Ir(111) (clean surface), surface Ir atom (bonded to 9 Ir, and to C and Mo of the adsorbate; 0.2 Å above the adsorbate-free surface's top heavy atom; one of 2 alike) beside intact adsorbed Mo(CO)6, surface coverage 0.98 nm⁻²
functional: r²SCAN on r²SCAN+rVV10 geometries
remark: at best metastable, as a reacted form is lower
Bader charge of Ir (ground state): -0.04 e
Bader charge of Ir (with the core hole, counting its charge): -0.18 e

one iridium adatom on unsupported graphene with a 555–777 reconstructed divacancy, in its adsorbed configuration
functional: r²SCAN+rVV10
Bader charge of Ir: 0.24 e
Hirshfeld moment of Ir: 0.49 μB
net spin moment: 1 μB
shortest Ir-C distance: 1.98 Å

Ir substituting for W in amorphous Ru₄₆W₂₈N₂₆, site-averaged
functional: r2SCAN
remark: a learned potential made the glass
Bader charge of Ir: -0.04 e
Bader volume of Ir: 15.9 Å³
magnetic moment of Ir: 0.0 μB
distance from Ir to its nearest atom: 2.05 Å

one Ir atom on a substrate-free 1T-PtS₂ single layer with an isolated S vacancy in the upper atomic plane of S, as adsorbed, incident from above
functional: r²SCAN+rVV10
Bader charge of Ir: 0.18 e
Hirshfeld moment of Ir: 0.99 μB
net spin moment: 1 μB
shortest Ir-Pt distance: 2.50 Å

Al1 Ir1 [No. 221]
functional: r2SCAN
Bader charge of Ir (on the site beside 8 Al and 6 Ir): -2.25 e
Bader charge of Al (on the site beside 8 Ir and 6 Al): 2.25 e

Ir on Ta's site in amorphous Ta40W35Si25, mean over sites
functional: r2SCAN
remark: a learned potential made the glass
Bader charge of Ir: -1.37 e
Bader volume of Ir: 19.7 Å³
magnetic moment of Ir: 0.0 μB
distance from Ir to its nearest atom: 2.45 Å

scandium trialuminide (Al₃Sc) [No. 221], iridium diffusion by exchange with a vacancy, occupying the Al lattice site, associated with a missing Al atom
functional: r2SCAN
Bader charge of Ir (in the lowest state): -3.51 e
magnetic moment of Ir (in the lowest state): 0.0 μB
relaxation volume (in the lowest state): -5.0 Å³
shortest Ir-Al distance (in the lowest state): 2.73 Å
shortest Ir-Sc distance (in the lowest state): 2.87 Å

aluminum (Al) [No. 225], (111) cleavage with Ir replacing Al atoms at the fracture plane, Γ_Ir = 3.63 nm⁻² (1 per 4 primitive 2D cells), cell charge q = 0, cut between atomic planes spaced by 2.30 Å, post-cleavage state with Ir on the geometry-optimized surface
functional: r2SCAN
Bader charge of Ir: -3.21 e
shortest Ir-Al distance: 2.541 Å
height of Ir above the outermost host atom: -0.32 Å

one Ir atom on a substrate-free 1T-ZrS₂ single layer with an isolated S vacancy in the upper atomic plane of S, landing site for approach from below
functional: r²SCAN+rVV10
Bader charge of Ir: -0.48 e
shortest Ir-S distance: 2.30 Å
shortest Ir-Zr distance: 2.71 Å

Ir on W's site in amorphous WSi2, mean over sites
functional: r2SCAN
remark: a learned potential made the glass
Bader charge of Ir: -1.62 e
Bader volume of Ir: 20.2 Å³
magnetic moment of Ir: 0.0 μB
distance from Ir to its nearest atom: 2.40 Å

alpha-quartz silicon dioxide, iridium at an interstitial site, charge -1, atom: Ir with 2 O at 2.05 to 2.12 Å and 2 Si at 2.28 Å, part of the defect
functional: r2SCAN
Bader charge of Ir (ground state): -0.74 e

one Ir atom on a substrate-free 1H-WSe₂ single layer with an isolated Se vacancy in the upper atomic plane of Se, landing site for approach from below
functional: r²SCAN+rVV10
Bader charge of Ir: -0.11 e
Hirshfeld moment of Ir: 0.61 μB
net spin moment: 1 μB
shortest Ir-Se distance: 2.33 Å
shortest Ir-W distance: 2.68 Å

an extra Ir atom in amorphous Ti42C17N41, relaxed from the largest voids, mean over sites
functional: r2SCAN
remark: a learned potential made the glass
Bader charge of Ir (at the easiest hop's saddle): -0.15 e
Bader volume of Ir (at the easiest hop's saddle): 20.5 Å³
magnetic moment of Ir (at the easiest hop's saddle): 0.0 μB
distance from Ir to its nearest atom (at the easiest hop's saddle): 2.01 Å

an extra Ir atom in amorphous Ta4N, relaxed from the largest voids, mean over sites
functional: r2SCAN
remark: a learned potential made the glass
Bader charge of Ir (at the easiest hop's saddle): -1.75 e
Bader volume of Ir (at the easiest hop's saddle): 23.0 Å³
magnetic moment of Ir (at the easiest hop's saddle): 0.0 μB
distance from Ir to its nearest atom (at the easiest hop's saddle): 2.40 Å

single Ir adatom on a free-standing pristine GaSe monolayer, in its adsorbed configuration
functional: r²SCAN+rVV10
Bader charge of Ir: -0.03 e
Hirshfeld moment of Ir: 2.02 μB
net spin moment: 3 μB
shortest Ir-Se distance: 2.58 Å

an extra Ir atom in amorphous SiO2, charge 0, mean over cells
functional: r2SCAN
remark: a learned potential made the glass
Bader charge of Ir (at the start of migration): -0.13 e
net spin moment (at the start of migration): 1 μB
distance from Ir to its nearest atom (at the start of migration): 1.91 Å
strain energy of the glass (at the start of migration): 5.21 eV